First-principles data

- BaTa<sub>2</sub>O<sub>6</sub> (Pmma): HSE06 theoretical E<sub>g</sub> 4.08 eV [lab value: BaTa2O6 (orthorhombic): band gap = 4.1 eV]
- Mo7(AsF6)F42 (Immm): HSE06+D3 theoretical E<sub>g</sub> 1.17 eV